Simulation summary

When one triplet O2 molecule in a-SiO$_{2}$ (at one cell's bottleneck, in a ring of 9 Si and 9 O atoms, centred 2.66 Å from the nearest atom of the undisturbed glass, closest contact O to O 2.73 Å, at the transition state) is calculated with r2SCAN+rVV10 (remark: a learned potential made the glass; the search can miss sites where the gas takes an electron or reacts), the overall charge on the molecule by Bader partitioning is -0.02 e, the spin moment on the molecule normalized to the free-molecule value is 0.99, the internuclear distance of the molecule's bond is 1.225 angstrom, the maximum displacement magnitude among the glass matrix atoms is 0.14 angstrom and the deformation energy of the glass is 0.03 eV.
When one Cl2 molecule in amorphous hydrogenated carbon (a-C:H) containing 36 at.% hydrogen (C$_{96}$H$_{54}$ model) (at rest in the lowest-energy site of one cell, centered 1.14 Å from the nearest atom of the pristine glass, shortest contact Cl–H 2.44 Å) is calculated with r2SCAN+rVV10 (remark: the glass is a bond-switching model; for the intact gas, which may also react with the glass), the overall charge on the molecule by Bader partitioning is -0.24 e, the internuclear distance of the molecule's bond is 2.042 angstrom, the maximum displacement magnitude among the glass matrix atoms is 1.86 angstrom and the deformation energy of the glass is 1.14 eV.
When one triplet O2 molecule in a-Si$_{4}$O$_{5}$N$_{2}$ (static, min.-energy site, 1 cell, d(center–nearest atom) = 2.67 Å in pristine glass, min. contact d(O···O) = 2.77 Å) is calculated with r2SCAN+rVV10 (remark: a learned potential made the glass; the search can miss sites where the gas takes an electron or reacts), the overall charge on the molecule by Bader partitioning is -0.03 e, the spin moment on the molecule normalized to the free-molecule value is 0.99, the internuclear distance of the molecule's bond is 1.223 angstrom, the maximum displacement magnitude among the glass matrix atoms is 0.08 angstrom and the deformation energy of the glass is 0.02 eV.
When one triplet O2 molecule in amorphous SiO$_{2}$ with one OH group per six Si atoms (Si$_{36}$O$_{75}$H$_{6}$ model) (at rest in the lowest-energy site of one cell, centered 2.9 Å from the nearest atom of the pristine glass, shortest contact O–H 2.89 Å) is calculated with r2SCAN+rVV10 (remark: the glass is a bond-switching model; the search can miss sites where the gas takes an electron or reacts), the overall charge on the molecule by Bader partitioning is -0.02 e, the spin moment on the molecule normalized to the free-molecule value is 0.99, the internuclear distance of the molecule's bond is 1.225 angstrom, the maximum displacement magnitude among the glass matrix atoms is 0.06 angstrom and the deformation energy of the glass is 0.01 eV.
We ran r2SCAN+rVV10 on one triplet O2 molecule in amorphous Si$_{44}$N$_{62}$H$_{26}$ (a model of SiN:H at 20 at.% H concentration) (at rest in the lowest-energy site of one cell, centered 2.2 Å from the nearest atom of the pristine glass, shortest contact O–H 2.39 Å) (remark: the glass is a bond-switching model; the search can miss sites where the gas takes an electron or reacts) and found that its overall charge on the molecule by Bader partitioning is -0.08 e, its spin moment on the molecule normalized to the free-molecule value is 0.97, its internuclear distance of the molecule's bond is 1.227 angstrom, its maximum displacement magnitude among the glass matrix atoms is 0.20 angstrom and its deformation energy of the glass is 0.05 eV.
When one CO molecule in organosilicate glass (SiCOH) with CH2 as a quarter of its bridges (modelled as Si32C16O48H32) (at one cell's bottleneck, in a ring of 12 Si, 3 C and 9 O atoms, centred 1.73 Å from the nearest atom of the undisturbed glass, closest contact C to H 2.29 Å, at the transition state) is calculated with r2SCAN+rVV10 (remark: the glass is a bond-switching model), the overall charge on the molecule by Bader partitioning is -0.01 e, the internuclear distance of the molecule's bond is 1.137 angstrom, the maximum displacement magnitude among the glass matrix atoms is 0.70 angstrom and the deformation energy of the glass is 0.16 eV.
When one CO molecule in hydrogenated amorphous silicon carbide (SiC:H) with 42% H (modelled as Si40C44H60) (at one cell's lowest site, centred 2.28 Å from the nearest atom of the undisturbed glass, closest contact C to H 2.24 Å, at rest) is calculated with r2SCAN+rVV10 (remark: the glass is a bond-switching model; for the intact gas, which may also react with the glass), the overall charge on the molecule by Bader partitioning is -0.07 e, the internuclear distance of the molecule's bond is 1.140 angstrom, the maximum displacement magnitude among the glass matrix atoms is 0.12 angstrom and the deformation energy of the glass is 0.04 eV.
We ran r2SCAN+rVV10 on one H2 molecule in organosilicate glass (SiCOH) with CH3/Si = 2/3 (Si$_{27}$C$_{18}$O$_{45}$H$_{54}$ model) (static, min.-energy site, 1 cell, d(center–nearest atom) = 2.75 Å in pristine glass, min. contact d(H···H) = 2.59 Å) (remark: the glass is a bond-switching model) and found that its overall charge on the molecule by Bader partitioning is 0.00 e, its internuclear distance of the molecule's bond is 0.745 angstrom, its maximum displacement magnitude among the glass matrix atoms is 0.07 angstrom and its deformation energy of the glass is 0.00 eV.
We ran r2SCAN+rVV10 on one NH3 molecule in organosilicate glass (SiCOH) with one methyl group to each Si (modelled as Si22C22O33H66) (at one cell's lowest site, centred 1.94 Å from the nearest atom of the undisturbed glass, closest contact H to H 2.29 Å, at rest) (remark: the glass is a bond-switching model) and found that its overall charge on the molecule by Bader partitioning is 0.01 e, its maximum bond length in the molecule is 1.020 angstrom, its maximum displacement magnitude among the glass matrix atoms is 0.65 angstrom and its deformation energy of the glass is 0.07 eV.
We ran r2SCAN+rVV10 on one H2O molecule in a-Si$_{2}$N$_{2}$O (at rest in the lowest-energy site of one cell, centered 2.05 Å from the nearest atom of the pristine glass, shortest contact O–Si 1.91 Å) (remark: a learned potential made the glass; for the intact gas, which may also react with the glass) and found that its overall charge on the molecule by Bader partitioning is 0.00 e, its maximum bond length in the molecule is 0.983 angstrom, its maximum displacement magnitude among the glass matrix atoms is 0.36 angstrom and its deformation energy of the glass is 1.25 eV.
We ran r2SCAN+rVV10 on one H2 molecule in FSG (SiOF) with 7 at.% F (modeled as Si$_{36}$F$_{8}$O$_{68}$) (at rest in the lowest-energy site of one cell, centered 3.13 Å from the nearest atom of the pristine glass, shortest contact H–O 2.92 Å) (remark: the glass is a bond-switching model) and found that its overall charge on the molecule by Bader partitioning is 0.00 e, its internuclear distance of the molecule's bond is 0.747 angstrom, its maximum displacement magnitude among the glass matrix atoms is 0.02 angstrom and its deformation energy of the glass is 0.00 eV.
We ran r2SCAN+rVV10 on one CH4 molecule in borophosphosilicate glass (Si$_{28}$B$_{6}$P$_{4}$O$_{75}$, B:P:Si = 3:2:14) (at rest in the lowest-energy site of one cell, centered 2.97 Å from the nearest atom of the pristine glass, shortest contact H–O 2.52 Å) (remark: the glass is a bond-switching model) and found that its overall charge on the molecule by Bader partitioning is 0.02 e, its maximum bond length in the molecule is 1.094 angstrom, its maximum displacement magnitude among the glass matrix atoms is 0.13 angstrom and its deformation energy of the glass is 0.02 eV.
When one NH3 molecule in phosphosilicate glass (PSG) with P:Si = 1:8 (Si$_{32}$P$_{4}$O$_{74}$ model) (at rest in the lowest-energy site of one cell, centered 2.41 Å from the nearest atom of the pristine glass, shortest contact H–O 1.80 Å) is calculated with r2SCAN+rVV10 (remark: the glass is a bond-switching model), the overall charge on the molecule by Bader partitioning is 0.05 e, the maximum bond length in the molecule is 1.033 angstrom, the maximum displacement magnitude among the glass matrix atoms is 0.35 angstrom and the deformation energy of the glass is 1.34 eV.
We ran r2SCAN+rVV10 on one H2 molecule in hydrogen-free silicon oxycarbide glass with 9 atomic percent carbon (simulated as Si$_{42}$C$_{10}$O$_{64}$) (at rest in the lowest-energy site of one cell, centered 3.05 Å from the nearest atom of the pristine glass, shortest contact H–O 2.75 Å) (remark: the glass is a bond-switching model) and found that its overall charge on the molecule by Bader partitioning is 0.00 e, its internuclear distance of the molecule's bond is 0.747 angstrom, its maximum displacement magnitude among the glass matrix atoms is 0.06 angstrom and its deformation energy of the glass is 0.00 eV.
When one CO2 molecule in hydrogenated amorphous SiCN with 39 atomic percent hydrogen (simulated as Si$_{36}$N$_{22}$C$_{28}$H$_{54}$) (saddle point at one cell's bottleneck, ring of 12 Si + 5 C + 7 N, center 1.79 Å from the closest atom of the pristine glass, closest contact d(O–H) = 1.99 Å) is calculated with r2SCAN+rVV10 (remark: the glass is a bond-switching model; for the intact gas, which may also react with the glass), the overall charge on the molecule by Bader partitioning is -0.05 e, the maximum bond length in the molecule is 1.171 angstrom, the maximum displacement magnitude among the glass matrix atoms is 1.10 angstrom and the deformation energy of the glass is 0.70 eV.
We ran r2SCAN+rVV10 on one triplet O2 molecule in amorphous SiBCN with 8% H (modelled as Si28B24N54C8H10) (at one cell's bottleneck, in a ring of 5 Si, 4 B, 1 C and 8 N atoms, centred 1.67 Å from the nearest atom of the undisturbed glass, closest contact O to H 1.85 Å, at the transition state) (remark: the glass is a bond-switching model; the search can miss sites where the gas takes an electron or reacts; for the intact gas, which may also react with the glass; another electronic state may be lower) and found that its overall charge on the molecule by Bader partitioning is -0.17 e, its spin moment on the molecule normalized to the free-molecule value is 0.93, its internuclear distance of the molecule's bond is 1.245 angstrom, its maximum displacement magnitude among the glass matrix atoms is 0.17 angstrom and its deformation energy of the glass is 0.09 eV.